Computed values

We ran PBEsol on Pb2AsTaO6 (space group Amm2) and found that its effective mass of electrons is 0.42 m₀.
When ordered Ge0.5Si2.5N4 (space group Pm) (+1.5% (001) biaxial strain) is calculated with HSE06@PBE, the calculated min. direct gap is 5.437 eV.
We ran revPBE on RbLiTa2O6 (space group Amm2) (-2% biaxial strain in the (001) plane) and found that its hole effective mass (harmonic mean over directions) is 1.691 m₀, its E(ε) − E(0) is 11.07 meV per atom and its half-trace of the in-plane stress tensor (compression negative) is -6.761 GPa.
When ordered Sc2Ga0.5Al0.5As3 (space group P3m1) is calculated with r²SCAN, the calculated min. direct gap is 1.248 eV.
When CoNiCuAl3 (space group Cmcm) is calculated with LDA, the electronic DOS in a window of about ±0.4 eV centered on the Fermi energy is 0.471 states/eV per atom.
We ran RPBE on MoZrO6 (space group Pmm2) (-2% (100) biaxial strain) and found that its electronic DOS in a window of about ±0.2 eV centered on the Fermi energy is 0.960 states/eV per atom.
We ran PBE+D4 on GaPO4 (space group C2221) and found that its energy per atom referenced to the P3121 structure is 17.16 meV per atom.
We ran PBEsol on AlVO3 (space group R-3) and found that its spin polarization P close to the Fermi level is 99.66 % and its largest local spin magnetic moment μ_spin is 1.453 Bohr magnetons.
We ran PBE on AlSn2 (space group I4/mmm) (-3% uniaxial deformation along [110]) and found that its atomic volume is 25 A^3/atom.
When VMnCs2F8 (space group P2/c) is calculated with PBE+U, the heat of formation is -3.1 eV atom⁻¹.
When ordered Sr0.5Ba0.5ZrO3 (space group P4/mmm) is calculated with r²SCAN, the calculated bandgap energy is 3.8 eV.
We ran PBE on ordered Cr2Ga0.5Al0.5C (space group P-6m2) (-1% (0001) biaxial strain) and found that its electronic DOS in a window of about ±0.2 eV centered on the Fermi energy is 0.820 states/eV per atom, its E(ε) − E(0) is 2.506 meV per atom and its half-trace of the in-plane stress tensor (compression negative) is -3.771 GPa.